Relaxed structures from a DFT study of Zn on Si's site near the interface of amorphous SiO2 on amorphous InGaZnO4

They can include metastable forms and reference structures, such as a clean host or a free molecule. Learned potentials proposed many of the starting structures, and made any amorphous part.

A periodic cell (Ga20In20O150Si34Zn21), relaxed in r2SCAN:
245
Lattice="11 0 0 0 11 0 0 0 26.3236" pbc="T T T"
O 6.933 4.502 0.136
Si 9.256 10.23 0.217
O 4.689 10.309 0.16
O 7.583 9.984 0.284
O 6.65 1.904 0.402
O 4.597 3.846 0.483
O 1.57 7.481 0.538
Zn 0.504 5.774 0.56
Zn 8.761 2.244 0.664
O 2.185 2.527 0.679
Ga 6.227 0.181 0.767
O 2.015 10.445 0.79
O 9.61 0.611 0.892
In 5.465 5.818 0.99
O 9.615 6.025 0.998
O 10.035 9.026 1.016
O 6.735 7.452 1.208
In 8.737 7.588 1.924
Ga 0.921 8.781 1.864
Zn 2.997 3.914 1.96
In 1.859 1.049 2.18
O 9.009 3.344 2.227
O 1.075 4.759 2.201
O 6.029 10.826 2.531
O 4.304 5.422 2.689
Zn 4.578 9.417 2.681
O 2.676 8.494 2.831
Ga 10.674 3.672 2.881
O 10.911 7.536 3.065
O 0.697 10.286 3.128
O 5.986 2.874 3.157
O 0.435 2.07 3.329
O 3.47 10.97 3.297
O 3.127 2.569 3.416
Zn 7.848 2.531 3.506
Zn 3.649 7.025 3.731
O 8.181 8.594 3.67
Ga 5.551 4.532 3.808
O 7.007 5.659 3.926
Zn 0.788 5.969 3.886
Zn 7.392 10.319 3.876
In 5.018 1.226 3.998
Ga 2.213 9.889 4.149
O 5.121 8.251 4.223
O 8.536 0.864 4.255
O 10.361 4.593 4.515
In 10.623 0.65 4.648
Zn 6.823 7.443 4.844
In 9.957 8.232 4.813
O 2.404 6.177 4.923
Ga 2.546 2.243 5.147
O 6.137 10.906 5.286
O 1.742 0.591 5.374
In 8.392 4.987 5.396
O 4.758 4.617 5.462
O 7.282 3.19 5.572
O 2.634 9.04 5.696
O 10.599 9.886 5.785
O 4.249 1.92 5.895
O 8.585 7.01 5.867
Zn 5.007 9.327 5.947
O 0.185 7.044 6.111
O 1.862 3.589 6.249
O 10.111 1.9 6.308
Zn 10.87 3.693 6.334
Ga 3.139 5.01 6.27
In 7.922 1.275 6.363
Ga 1.891 7.559 6.519
Ga 5.625 3.531 6.74
O 6.194 7.943 6.902
In 1.97 10.513 7.239
O 9.445 4.809 7.296
O 2.99 6.4 7.442
O 8.163 10.515 7.439
Ga 10.001 6.66 7.517
Ga 4.505 0.969 7.627
O 6.129 1.844 7.601
O 4.234 10.15 7.556
O 6.6 4.928 7.657
Zn 10.03 9.865 7.655
Ga 7.502 8.84 7.825
O 4 3.917 7.896
O 2.746 1.276 8.168
O 1.582 8.643 8.19
Zn 10.365 1.688 8.345
O 9.2 8.156 8.3
O 8.488 2.229 8.441
Ga 2.399 3.04 8.441
Zn 5.692 6.622 8.371
O 0.314 0.022 8.481
Ga 7.965 4.038 8.596
O 0.564 3.282 8.713
O 0.348 6.195 8.793
Ga 6.819 1.449 9.399
In 2.29 6.965 9.406
O 4.354 7.621 9.477
O 6.821 9.081 9.537
O 5.034 0.707 9.667
Ga 10.789 4.692 9.653
In 4.748 9.606 9.71
Zn 4.837 4.089 9.821
O 6.621 3.293 9.901
O 8.954 4.873 9.942
Zn 0.957 9.642 9.988
O 3.128 3.017 10.235
O 6.315 6.137 10.41
O 3.504 5.542 10.553
O 2.857 10.108 10.746
O 7.695 0.662 10.826
In 8.392 9.544 10.799
O 10.33 10.27 10.867
In 3.176 1.114 10.974
O 1.413 7.994 11.117
Ga 7.952 5.857 11.216
O 0.572 4.955 11.305
Ga 4.791 6.715 11.304
O 9.798 2.46 11.393
Zn 2.396 4.261 11.52
O 9.013 7.311 11.624
Ga 10.585 0.834 11.838
In 7.756 2.672 11.75
O 1.284 1.537 11.965
O 4.755 8.464 12.045
O 5.716 2.462 12.303
In 0.165 6.895 12.367
O 7.583 4.635 12.541
Zn 10.63 3.769 12.574
O 7.572 9.414 12.71
In 2.709 8.923 12.769
O 4.573 5.686 13.047
O 3.626 1.071 13.051
O 9.948 0.003 13.446
O 2.458 4.131 13.444
O 2.195 6.835 13.412
Zn 7.921 0.178 13.465
Si 5.144 1.49 13.506
O 10.144 5.453 13.509
Zn 8.562 7.919 13.525
Ga 5.793 9.147 13.502
O 5.951 0.076 13.597
O 10.433 8.367 13.794
O 8.205 2.042 13.878
In 5.967 4.183 13.862
Si 3.13 5.582 13.884
O 1.388 10.137 13.86
In 1.904 1.971 13.973
O 10.846 2.617 14.139
Si 10.845 9.873 14.26
O 6.764 7.769 14.425
O 4.145 9.146 14.522
O 5.18 2.475 14.761
Si 9.406 2.481 14.899
Si 9.767 5.348 15.082
O 8.997 3.969 15.401
O 8.748 6.577 15.449
O 6.39 5.29 15.47
O 3.482 5.575 15.462
Si 7.096 6.685 15.612
O 10.376 10.077 15.831
O 2.265 2.004 15.923
O 0.174 5.364 15.858
Si 4.174 9.64 16.083
O 9.532 1.528 16.186
O 5.516 10.54 16.232
O 2.885 10.499 16.509
Si 9.512 0.045 16.823
O 7.963 10.57 16.945
O 4.57 3.701 17.034
Si 3.656 5.014 16.976
Si 2.637 1.002 17.096
O 6.735 7.297 17.06
O 4.336 8.416 17.119
Si 6.487 0.068 17.407
Si 0.671 5.401 17.39
O 6.439 1.69 17.508
O 2.151 4.739 17.54
O 0.691 6.929 17.847
Si 5.337 7.386 17.867
O 3.925 1.415 18.003
Si 5.105 2.513 17.959
O 4.456 6.042 17.952
O 1.456 0.97 18.179
O 10.054 0.106 18.345
O 10.558 4.541 18.281
O 5.983 10.447 18.827
Si 0.228 0.863 19.166
O 5.811 7.889 19.345
O 5.457 3.131 19.431
Zn 0.079 7.099 19.486
O 10.76 2.318 19.698
Si 10.533 3.899 19.767
Si 5.444 9.374 19.909
O 3.808 9.198 20.07
O 3.185 4.063 20.344
O 2.433 6.694 20.365
O 10.308 8.883 20.447
O 0.65 0.034 20.486
O 0.684 4.75 20.543
Si 4.76 3.854 20.675
O 9.193 4.174 20.67
Si 2.173 5.168 20.94
O 5.319 5.345 21.023
O 10.266 7.479 21.042
Si 3.054 8.096 20.997
Si 0.429 9.702 21.347
O 6.058 9.779 21.338
O 1.788 8.877 21.604
O 4.954 2.974 22.019
O 4.122 7.55 22.089
Si 8.88 4.002 22.253
Si 5.192 6.349 22.284
O 7.551 3.105 22.476
O 2.281 5.144 22.548
O 6.647 7.009 22.457
O 8.205 10.482 22.71
O 10.811 10.014 22.789
Si 6.581 10.345 22.769
O 6.086 0.874 22.989
Si 6.139 2.474 23.001
O 10.196 3.383 22.977
O 8.662 5.431 23.055
Si 7.974 6.89 23.345
O 9.021 8.091 23.275
Si 9.384 9.665 23.436
O 4.665 5.502 23.597
Si 3.106 5.082 23.928
O 6.107 9.408 23.975
O 5.84 2.994 24.508
Si 10.566 3.38 24.568
O 2.926 3.62 24.617
O 0.713 2.271 24.823
O 2.504 6.271 24.858
O 7.534 6.806 24.916
O 9.573 10.076 24.973
O 2.986 0.888 25.108
O 2.85 9.059 25.103
O 10.922 4.857 25.181
O 9.123 3.105 25.308
Si 2.24 2.338 25.385
In 8.73 5.207 25.699
In 6.241 8.432 25.725
Si 2.813 7.567 25.782
Si 3.123 10.461 25.918
Si 5.932 3.251 26.097
O 4.357 7.345 26.317

A periodic cell (Ga20In20O150Si34Zn21, charge +2), relaxed in r2SCAN:
245
Lattice="11 0 0 0 11 0 0 0 26.3236" pbc="T T T"
O 4.369 7.348 0.007
O 6.914 4.53 0.104
Si 9.277 10.207 0.178
O 4.668 10.311 0.233
O 7.596 10.012 0.26
O 6.661 1.92 0.417
O 4.598 3.842 0.51
Zn 0.513 5.771 0.575
O 1.577 7.476 0.568
Zn 8.775 2.229 0.655
O 2.157 2.523 0.707
Ga 6.234 0.194 0.774
O 9.68 0.614 0.766
O 1.988 10.428 0.818
In 5.468 5.827 0.999
O 10.034 9.034 1.044
O 9.629 6.008 1.052
O 6.766 7.449 1.211
Ga 0.917 8.806 1.869
Zn 3.013 3.914 1.959
In 8.758 7.589 1.964
In 1.832 1.052 2.197
O 9.036 3.305 2.235
O 1.083 4.76 2.228
O 6.047 10.853 2.546
Zn 4.559 9.453 2.643
O 4.319 5.444 2.707
Ga 10.681 3.677 2.912
O 2.656 8.511 2.851
O 10.899 7.559 3.099
O 6.014 2.908 3.186
O 0.688 10.313 3.158
O 3.46 10.987 3.305
O 0.469 2.099 3.418
O 3.158 2.586 3.426
Zn 7.864 2.528 3.519
Zn 3.648 7.047 3.725
O 8.185 8.597 3.724
Ga 5.565 4.565 3.825
Zn 0.792 5.984 3.872
Zn 7.377 10.323 3.908
In 5.009 1.257 3.979
O 7.027 5.692 3.973
O 5.116 8.291 4.2
Ga 2.211 9.897 4.166
O 8.542 0.862 4.286
O 10.346 4.612 4.545
In 10.631 0.644 4.692
O 2.395 6.208 4.935
Zn 6.805 7.471 4.854
In 9.962 8.241 4.86
Ga 2.544 2.265 5.139
O 6.109 10.939 5.297
O 1.765 0.61 5.409
In 8.387 5.021 5.445
O 4.766 4.653 5.476
O 7.283 3.206 5.62
O 2.675 9.049 5.714
O 10.729 9.864 5.817
O 4.262 1.956 5.909
Zn 4.962 9.34 5.928
O 8.593 7.053 5.984
O 0.177 7.049 6.17
O 10.091 1.91 6.346
O 1.864 3.596 6.268
Zn 10.866 3.712 6.345
Ga 3.137 5.026 6.267
In 7.888 1.283 6.383
Ga 1.895 7.564 6.506
Ga 5.616 3.534 6.739
O 6.166 7.95 6.874
O 8.245 10.435 7.229
In 1.991 10.52 7.247
O 9.425 4.808 7.345
O 2.98 6.407 7.452
Ga 4.518 0.986 7.604
Ga 9.985 6.679 7.572
O 4.258 10.17 7.572
O 6.132 1.852 7.667
O 6.581 4.927 7.692
Zn 10.068 9.855 7.659
Ga 7.497 8.854 7.755
O 3.993 3.922 7.89
O 2.774 1.27 8.224
O 1.577 8.661 8.208
Zn 10.354 1.697 8.346
Zn 5.671 6.63 8.34
Ga 2.386 3.047 8.416
O 9.174 8.181 8.433
O 0.326 0.049 8.495
O 8.474 2.199 8.513
Ga 7.965 4.035 8.604
O 0.552 3.284 8.699
O 0.319 6.207 8.851
In 2.292 6.962 9.405
Ga 6.794 1.477 9.515
O 4.36 7.639 9.46
O 6.849 9.252 9.454
Ga 10.793 4.67 9.688
In 4.766 9.615 9.723
O 5.057 0.708 9.754
Zn 4.819 4.093 9.771
O 6.61 3.335 9.95
O 8.95 4.827 9.992
Zn 0.973 9.626 9.968
O 3.11 3.035 10.223
O 6.382 6.281 10.402
O 3.558 5.551 10.526
In 8.508 9.18 10.671
O 2.842 10.097 10.735
O 10.291 10.227 10.761
In 3.151 1.115 10.897
O 7.755 0.791 10.986
O 1.41 8.001 11.123
Ga 7.962 5.864 11.218
O 0.637 4.942 11.301
Ga 4.816 6.746 11.283
O 9.882 2.518 11.384
Zn 2.492 4.277 11.546
O 9.079 7.278 11.626
Ga 10.517 0.807 11.708
In 7.845 2.836 11.774
O 1.253 1.409 11.912
O 4.75 8.493 12.021
O 5.74 2.509 12.341
In 0.224 6.851 12.393
Zn 10.901 3.697 12.637
O 7.534 4.732 12.589
O 7.557 9.342 12.563
In 2.713 8.964 12.746
O 3.646 1.024 12.981
O 4.55 5.749 13.041
Zn 7.895 0.199 13.053
O 9.904 10.968 13.334
O 2.396 4.237 13.435
O 5.981 0.06 13.537
Si 5.144 1.456 13.469
O 10.184 5.388 13.467
O 2.19 6.938 13.452
Zn 8.566 7.942 13.544
Ga 5.787 9.153 13.475
O 8.205 1.996 13.795
In 5.884 4.222 13.84
O 10.45 8.372 13.769
Si 3.099 5.644 13.886
O 1.342 10.229 13.895
In 1.781 1.473 13.964
O 10.862 2.499 14.162
Si 10.774 9.89 14.235
O 6.767 7.827 14.437
O 4.121 9.197 14.496
O 5.196 2.45 14.73
Si 9.376 2.424 14.853
Si 9.744 5.306 15.022
O 8.968 3.927 15.312
O 8.726 6.553 15.345
O 6.35 5.309 15.442
O 3.481 5.62 15.459
Si 7.082 6.69 15.589
O 2.426 1.927 15.789
O 0.123 5.336 15.846
O 10.299 10.099 15.792
Si 4.168 9.633 16.079
O 9.436 1.518 16.174
O 5.483 10.57 16.225
O 2.867 10.452 16.566
Si 9.448 0.044 16.826
O 4.565 3.698 16.993
Si 3.647 5.015 16.955
O 7.924 10.539 17.009
Si 2.657 0.997 17.063
O 6.755 7.253 17.063
O 4.368 8.383 17.07
Si 6.448 0.07 17.421
Si 0.641 5.336 17.366
O 6.414 1.694 17.517
O 2.138 4.707 17.505
O 0.645 6.857 17.859
Si 5.346 7.361 17.858
O 1.387 1.092 18.037
O 3.896 1.434 18.015
Si 5.085 2.526 17.956
O 4.438 6.03 17.957
O 10.047 0.125 18.331
O 10.555 4.452 18.261
O 5.918 10.455 18.833
Si 0.244 0.886 19.109
O 5.805 7.887 19.331
O 5.42 3.164 19.419
Zn 0.4 6.929 19.615
O 10.807 2.3 19.768
Si 10.514 3.871 19.768
Si 5.428 9.362 19.914
O 3.791 9.171 20.088
O 3.147 4.066 20.367
O 2.353 6.72 20.445
O 10.487 8.803 20.362
O 0.765 10.998 20.363
O 0.646 4.834 20.507
Si 4.736 3.86 20.682
O 9.182 4.138 20.669
Si 2.15 5.145 21.002
O 5.274 5.357 21.028
O 10.394 7.533 21.035
Si 3.059 8.119 21.07
O 6.041 9.75 21.347
Si 0.499 9.761 21.327
O 1.818 8.924 21.702
O 4.936 2.982 22.019
O 4.1 7.525 22.139
Si 8.863 3.972 22.259
Si 5.174 6.323 22.32
O 7.533 3.078 22.486
O 6.619 6.986 22.499
O 2.232 5.114 22.597
O 10.719 10.094 22.668
Si 6.521 10.339 22.788
O 8.143 10.504 22.761
O 6.012 0.864 22.981
Si 6.11 2.462 23.009
O 10.191 3.376 22.98
O 8.654 5.42 23.018
O 9.013 8.084 23.098
Si 7.987 6.876 23.324
Si 9.345 9.651 23.388
O 4.641 5.465 23.616
Si 3.087 5.061 23.974
O 6.042 9.4 23.992
O 5.815 2.976 24.517
Si 10.556 3.385 24.575
O 2.914 3.603 24.655
O 0.695 2.269 24.835
O 2.503 6.266 24.888
O 7.638 6.861 24.916
O 9.595 9.915 24.945
O 2.967 0.876 25.145
O 2.848 9.056 25.13
O 10.922 4.863 25.188
O 9.109 3.127 25.311
Si 2.216 2.322 25.413
In 8.744 5.22 25.738
In 6.271 8.431 25.735
Si 2.818 7.564 25.81
Si 3.11 10.452 25.955
Si 5.927 3.256 26.102

A periodic cell (Ga20In20O150Si34Zn21, charge +2), relaxed in r2SCAN:
245
Lattice="11 0 0 0 11 0 0 0 26.3236" pbc="T T T"
O 6.907 4.536 0.023
Si 9.33 10.072 0.093
O 4.749 10.273 0.1
O 7.637 9.952 0.153
O 6.748 1.884 0.44
O 9.766 0.545 0.46
O 1.549 7.469 0.508
Zn 8.861 2.157 0.589
O 4.662 3.741 0.583
Zn 0.442 5.789 0.574
Ga 6.303 0.14 0.723
O 2.18 2.507 0.735
O 2.09 10.41 0.819
In 5.406 5.794 0.904
O 9.528 6.036 0.963
O 6.608 7.494 1.157
O 10.004 9.042 1.187
In 8.603 7.582 1.866
Ga 0.936 8.734 1.869
Zn 3.027 3.875 1.964
In 1.911 1.003 2.192
O 9.079 3.215 2.191
O 1.076 4.735 2.191
O 6.082 10.785 2.498
O 4.324 5.41 2.68
Zn 4.639 9.375 2.657
O 2.752 8.455 2.821
Ga 10.719 3.613 2.87
O 0.005 7.484 3.079
O 6.03 2.852 3.187
O 0.753 10.244 3.151
O 3.53 10.929 3.328
O 0.483 2.022 3.353
O 3.169 2.542 3.449
Zn 7.879 2.481 3.464
Zn 3.696 6.992 3.734
O 8.175 8.545 3.672
Ga 5.572 4.524 3.787
O 7.035 5.641 3.93
Zn 0.845 5.912 3.863
Zn 7.428 10.289 3.856
In 5.047 1.211 3.997
Ga 2.276 9.822 4.134
O 8.572 0.833 4.251
O 5.163 8.234 4.266
O 10.389 4.529 4.514
In 10.667 0.605 4.659
In 9.988 8.175 4.762
O 2.436 6.156 4.943
Zn 6.856 7.413 4.878
Ga 2.576 2.217 5.171
O 6.198 10.898 5.285
O 1.762 0.572 5.418
In 8.428 4.942 5.373
O 4.787 4.591 5.456
O 7.312 3.159 5.607
O 2.669 9.017 5.711
O 10.551 9.845 5.766
O 4.279 1.887 5.926
O 8.612 6.967 5.859
Zn 5.045 9.32 5.961
O 0.199 7.024 6.115
O 10.117 1.862 6.333
O 1.889 3.56 6.295
Zn 10.89 3.67 6.328
Ga 3.18 4.988 6.289
In 7.914 1.229 6.357
Ga 1.916 7.516 6.48
Ga 5.66 3.515 6.736
O 6.234 7.947 6.936
In 2.036 10.495 7.248
O 9.457 4.779 7.302
O 3.034 6.404 7.446
Ga 10.007 6.639 7.508
O 8.172 10.533 7.533
O 6.161 1.838 7.636
Zn 10.043 9.832 7.628
O 4.282 10.153 7.566
Ga 4.535 0.976 7.664
O 6.592 4.915 7.691
O 4.022 3.914 7.903
Ga 7.522 8.843 7.894
O 2.774 1.259 8.249
O 1.579 8.649 8.191
Zn 10.373 1.675 8.334
O 9.222 8.138 8.304
Ga 2.41 3.046 8.44
Zn 5.651 6.613 8.353
O 0.327 0.009 8.466
O 8.519 2.229 8.495
Ga 7.979 4.04 8.602
O 0.571 3.254 8.756
O 0.361 6.168 8.783
Ga 6.857 1.448 9.431
In 2.282 6.967 9.389
O 4.353 7.635 9.488
O 6.847 9.07 9.611
O 5.075 0.698 9.711
Ga 10.775 4.683 9.658
Zn 4.865 4.133 9.82
In 4.77 9.607 9.752
O 6.644 3.28 9.948
O 8.938 4.919 9.944
Zn 0.931 9.633 9.941
O 3.156 3.059 10.243
O 6.237 6.07 10.43
O 3.45 5.584 10.578
O 2.833 10.121 10.722
O 10.326 10.33 10.8
O 7.712 0.688 10.915
In 3.139 1.132 10.919
In 8.403 9.528 10.889
O 1.359 8.028 11.077
Ga 7.9 5.876 11.204
O 0.526 4.984 11.326
Ga 4.747 6.74 11.323
O 9.784 2.543 11.398
Zn 2.364 4.277 11.518
O 8.918 7.351 11.646
Ga 10.579 0.907 11.773
In 7.759 2.728 11.803
O 1.271 1.609 11.929
O 4.744 8.508 12.046
O 5.731 2.535 12.38
In 0.141 6.916 12.355
Zn 10.594 3.847 12.619
O 7.586 4.691 12.59
In 2.68 8.965 12.724
O 7.554 9.465 12.817
O 3.604 1.11 13.013
O 4.528 5.735 13.084
O 9.891 0.049 13.327
O 2.406 4.187 13.446
O 2.157 6.891 13.385
Si 5.093 1.532 13.52
Ga 5.722 9.197 13.545
O 5.93 0.14 13.649
Zn 7.898 0.227 13.553
O 10.157 5.519 13.597
Zn 8.489 7.894 13.588
O 10.377 8.406 13.672
O 1.331 10.201 13.729
In 5.934 4.276 13.887
Si 3.071 5.636 13.907
In 1.888 2.034 13.952
O 8.194 2.075 13.968
O 10.827 2.672 14.131
Si 10.799 9.907 14.121
O 6.63 7.765 14.405
O 4.052 9.264 14.505
O 5.061 2.567 14.746
Si 9.426 2.532 14.96
Si 9.699 5.437 15.152
O 8.622 6.653 15.421
O 8.992 4.018 15.452
O 6.32 5.318 15.546
O 3.368 5.65 15.493
Si 6.963 6.751 15.658
O 10.322 10.062 15.666
O 2.215 2.121 15.912
O 0.026 5.559 16.046
Si 4.03 9.749 16.082
O 9.679 1.558 16.212
O 5.39 10.6 16.276
O 2.73 10.613 16.471
O 7.902 10.742 16.577
Si 9.501 0.015 16.687
Si 3.527 5.138 17.036
Si 2.497 1.103 17.116
O 4.407 3.8 17.086
O 6.567 7.433 17.059
O 4.14 8.506 17.089
Si 6.499 0.21 17.27
O 6.319 1.82 17.332
O 2.025 4.927 17.633
Si 0.469 5.394 17.595
Si 5.001 2.576 17.937
Si 5.171 7.556 17.896
O 3.816 1.469 17.995
O 4.345 6.177 17.982
O 1.247 1.132 18.129
O 0.214 6.858 18.211
O 10.034 10.765 18.181
O 10.475 4.366 18.361
O 6.385 10.623 18.775
Si 10.992 0.748 19.055
O 5.645 8.166 19.329
O 10.05 2.014 19.411
O 5.457 3.111 19.402
Zn 1.198 7.443 19.594
O 2.638 8.552 19.63
Si 10.28 3.565 19.753
Si 5.856 9.663 19.954
O 0.536 0.112 20.424
O 3.138 3.648 20.433
O 1.949 6.045 20.535
O 4.394 10.086 20.546
O 0.619 3.69 20.615
O 0.081 8.526 20.579
Si 4.723 3.794 20.657
O 9.07 4.118 20.705
O 5.073 5.375 20.821
Si 1.914 4.521 21.008
Si 3.336 8.957 21.036
O 6.788 9.775 21.266
Si 0.657 9.816 21.373
O 4.059 7.721 21.804
O 2.174 9.619 21.939
O 5.075 3.049 22.039
Si 4.979 6.414 22.055
Si 8.848 3.952 22.299
O 6.497 6.891 22.335
O 7.62 2.966 22.611
O 1.995 4.662 22.632
O 10.73 9.973 22.674
Si 6.711 10.345 22.806
O 6.038 0.813 22.891
O 8.891 8.042 22.863
Si 6.158 2.407 23.027
O 10.21 3.433 23
O 8.55 5.393 23.068
Si 7.835 6.873 23.201
O 8.258 10.589 23.236
O 4.399 5.586 23.355
Si 9.412 9.487 23.425
O 5.988 9.32 23.807
Si 2.943 5.052 23.872
O 5.801 2.864 24.547
Si 10.599 3.426 24.574
O 2.341 6.329 24.694
O 0.759 2.335 24.836
O 2.983 3.694 24.786
O 7.523 6.916 24.81
O 9.757 9.41 25.001
O 2.836 9.072 25.08
O 3.011 0.909 25.153
O 10.917 4.919 25.177
O 9.16 3.158 25.325
Si 2.271 2.362 25.434
In 8.703 5.267 25.579
In 6.147 8.44 25.615
Si 2.741 7.55 25.683
Si 3.152 10.454 25.905
Si 5.974 3.199 26.113
O 4.291 7.25 26.172

A periodic cell (Ga20In20O150Si34Zn21, charge +3, net moment 1 μB), relaxed in r2SCAN:
245
Lattice="11 0 0 0 11 0 0 0 26.3236" pbc="T T T"
O 4.37 7.364 0.017
O 6.888 4.534 0.099
Si 9.263 10.199 0.17
O 7.578 10.025 0.27
O 4.607 10.334 0.333
O 6.639 1.919 0.432
O 4.571 3.84 0.495
Zn 8.762 2.22 0.644
Zn 0.492 5.796 0.588
O 1.567 7.488 0.585
O 9.698 0.617 0.706
O 2.07 2.553 0.686
Ga 6.218 0.192 0.809
O 1.9 10.431 0.802
In 5.455 5.829 0.993
O 9.616 6.014 1.114
O 10.005 9.037 1.06
O 6.79 7.429 1.194
Zn 2.975 3.955 1.9
Ga 0.871 8.841 1.877
In 8.741 7.608 2.034
In 1.736 1.074 2.158
O 9.049 3.255 2.25
O 1.059 4.797 2.249
Zn 4.499 9.489 2.615
O 6.044 10.904 2.6
O 4.296 5.468 2.689
Ga 10.664 3.715 2.937
O 2.559 8.552 2.876
O 10.819 7.607 3.136
O 3.39 0.023 3.219
O 6.02 2.995 3.174
O 0.621 10.377 3.165
O 3.121 2.617 3.324
O 0.494 2.164 3.517
Zn 7.839 2.536 3.533
Zn 3.575 7.063 3.663
In 4.916 1.35 3.821
Ga 5.56 4.641 3.829
O 8.12 8.67 3.79
Zn 0.735 6.04 3.896
O 7.058 5.734 3.951
O 5.072 8.276 4.118
Zn 7.23 10.371 4.104
Ga 2.165 9.973 4.176
O 8.457 0.887 4.383
O 10.312 4.649 4.564
In 10.594 0.672 4.72
Zn 6.761 7.489 4.825
O 2.358 6.256 4.927
In 9.912 8.314 4.908
Ga 2.446 2.336 5.021
O 1.805 0.637 5.396
O 5.722 10.977 5.378
O 4.803 4.823 5.49
In 8.376 5.064 5.464
O 4.269 2.175 5.731
O 7.255 3.262 5.672
O 2.671 9.093 5.715
O 10.785 9.9 5.844
Zn 4.793 9.159 5.915
O 8.586 7.082 6.045
O 1.857 3.647 6.202
Ga 3.126 5.079 6.243
O 0.154 7.086 6.173
O 10.118 1.952 6.378
Zn 10.876 3.758 6.365
In 7.982 1.413 6.48
Ga 1.865 7.613 6.507
Ga 5.564 3.578 6.717
O 6.148 7.928 6.832
Ga 4.659 0.806 6.977
O 8.233 10.406 7.006
In 1.994 10.566 7.289
O 9.409 4.83 7.387
O 2.974 6.462 7.434
Ga 9.968 6.723 7.58
O 4.299 10.112 7.616
O 6.059 1.801 7.667
Ga 7.475 8.883 7.684
Zn 10.049 9.937 7.667
O 3.974 3.987 7.847
O 6.545 4.918 7.763
O 3.001 1.26 8.033
O 1.573 8.684 8.209
Ga 2.459 2.965 8.34
Zn 5.66 6.645 8.312
Zn 10.377 1.747 8.412
O 9.155 8.239 8.444
O 0.335 0.092 8.525
O 8.434 2.202 8.536
Ga 7.959 4.054 8.628
O 0.616 3.298 8.653
O 0.3 6.253 8.865
In 2.315 6.982 9.392
O 6.874 9.359 9.377
Ga 6.668 1.521 9.47
O 4.393 7.653 9.466
Ga 10.829 4.679 9.638
Zn 4.798 4.115 9.704
In 4.779 9.652 9.704
O 6.568 3.338 10.01
O 8.979 4.739 10.045
Zn 0.965 9.594 9.978
O 5.189 0.646 10.215
O 3.125 2.982 10.175
O 6.46 6.362 10.413
O 3.59 5.541 10.506
In 8.511 9.046 10.607
O 2.822 10.087 10.729
O 10.261 10.152 10.773
In 3.16 1.091 10.922
O 7.716 0.828 10.966
O 1.445 7.95 11.14
Ga 8.006 5.848 11.224
Ga 4.848 6.759 11.246
O 9.832 2.341 11.348
O 0.647 4.856 11.277
Zn 2.517 4.245 11.5
O 9.148 7.232 11.62
Ga 10.559 0.681 11.748
In 7.849 2.846 11.803
O 1.253 1.399 11.939
O 4.753 8.478 12.03
In 0.259 6.786 12.398
O 5.734 2.558 12.504
O 7.559 9.304 12.504
Zn 10.911 3.602 12.578
O 7.551 4.733 12.598
In 2.731 8.921 12.749
O 3.646 0.984 13.023
O 4.573 5.772 13.025
Zn 7.953 0.123 13.126
O 2.461 4.199 13.394
O 10.195 5.314 13.437
O 9.948 10.905 13.391
Si 5.137 1.367 13.494
O 2.197 6.902 13.48
Zn 8.608 7.948 13.518
Ga 5.822 9.099 13.463
O 6.018 0.026 13.566
O 8.235 1.963 13.772
O 10.492 8.312 13.798
In 5.912 4.338 13.852
Si 3.122 5.612 13.869
O 1.379 10.183 13.931
In 1.768 1.427 13.999
O 10.877 2.471 14.151
Si 10.817 9.822 14.284
O 6.839 7.822 14.465
O 4.161 9.169 14.505
O 5.259 2.468 14.704
Si 9.389 2.391 14.845
Si 9.78 5.254 15.002
O 8.981 3.89 15.311
O 3.543 5.552 15.433
O 8.79 6.511 15.363
O 6.393 5.319 15.496
Si 7.16 6.692 15.626
O 2.568 1.862 15.768
O 0.179 5.251 15.796
O 10.335 10.042 15.839
Si 4.203 9.595 16.089
O 9.456 1.47 16.156
O 5.493 10.573 16.239
O 2.898 10.392 16.608
Si 9.469 0.011 16.839
Si 3.693 4.978 16.942
O 4.586 3.634 16.973
O 7.941 10.514 17.024
Si 2.701 0.948 17.07
O 6.833 7.248 17.104
O 4.431 8.341 17.068
Si 0.669 5.306 17.322
Si 6.466 0.045 17.442
O 6.423 1.669 17.548
O 2.179 4.711 17.496
O 0.606 6.834 17.793
O 4.507 5.98 17.939
Si 5.403 7.325 17.869
O 1.381 1.079 17.975
Si 5.092 2.496 17.991
O 3.903 1.4 18.066
O 10.596 4.414 18.235
O 10.053 0.124 18.352
O 5.939 10.419 18.848
Si 0.275 0.889 19.087
O 5.407 3.175 19.435
O 5.811 7.854 19.357
Zn 0.466 6.86 19.559
Si 10.532 3.857 19.748
O 10.88 2.297 19.777
Si 5.438 9.333 19.929
O 3.795 9.159 20.098
O 0.815 10.988 20.335
O 3.134 4.091 20.379
O 10.59 8.761 20.378
O 0.631 4.875 20.496
O 2.324 6.747 20.478
O 9.185 4.095 20.628
Si 4.723 3.872 20.698
Si 2.136 5.156 21.028
O 5.271 5.364 21.048
O 10.49 7.563 21.039
Si 3.067 8.132 21.102
O 6.036 9.721 21.368
Si 0.56 9.821 21.369
O 1.849 8.963 21.762
O 4.907 2.988 22.031
Si 8.845 3.963 22.221
O 4.088 7.519 22.169
Si 5.166 6.318 22.348
O 7.509 3.081 22.461
O 6.595 7.002 22.541
O 2.204 5.129 22.619
O 10.686 10.129 22.647
Si 6.497 10.341 22.804
O 8.12 10.514 22.781
O 8.652 5.438 22.914
O 5.984 0.866 22.959
Si 6.093 2.463 23.004
O 10.164 3.383 22.968
O 9.012 8.087 23
Si 8.002 6.87 23.296
Si 9.321 9.645 23.377
O 4.624 5.455 23.633
Si 3.068 5.062 23.994
O 6.016 9.427 24.027
O 5.813 2.965 24.517
Si 10.523 3.401 24.566
O 2.89 3.598 24.651
O 0.662 2.275 24.797
O 2.497 6.268 24.913
O 7.71 6.87 24.897
O 9.567 9.84 24.941
O 2.844 9.064 25.149
O 2.938 0.88 25.166
O 10.892 4.876 25.192
O 9.08 3.144 25.31
Si 2.172 2.325 25.4
In 6.308 8.411 25.732
In 8.737 5.229 25.8
Si 2.812 7.573 25.831
Si 3.07 10.459 25.986
Si 5.907 3.252 26.102
